DFT results

Crystal, Space group, System, Method, Remark, Magnetic moment per atom [μB per atom]
Fe4Pt3Mn, C2/m, -, PBEsol, -, 1.9
CeBr3, P6_3/m, -, r²SCAN, -, 0.2
CeIrAl4Ge2, P4/mmm, -, mBEEF, -, 0.2
Mn3Sn, Fm-3m, "uniaxial ε_[001] = -4.5%, ε⊥ = 0", PBEsol+SOC, not the ground state; doubtful, 0.3
Gd3Pt2AuIn3, P-62m, -, PBEsol+U, -, 2.4
NiCo6Ge, P-6m2, +0.75% isotropic strain within the (0001) plane, vdW-DF2, -, 1.2
Co3Pd2Ni, Imma, -, r²SCAN, -, 1.2
PbFeC2O6, R-3m, -, optB88-vdW, -, 0.4
RuMnIr6, P4/mmm, -, PBEsol, -, 0.0
TiMoReS6, P3m1, external pressure of 2 GPa, HSE06, -, 0.1
VCu3, Pm-3m, -, HSE06, -, 1.0
ZnV2O4, I4_1/amd, "(100) biaxial strain, ε∥ = +3%, ε⊥ = 0", HSE06, -, 0.0
MnTiVSe4, Cm, 90° spiral magnetic order, PBEsol, -, 0.0
CoAu4Cu3, Pmmm, -, HSE06, doubtful: the cell isn't fully relaxed, 0.3
Co3PtN, P-4m2, -, r²SCAN, not the ground state, 0.0
NdCuIn3, I4mm, -, PBEsol, -, 0.7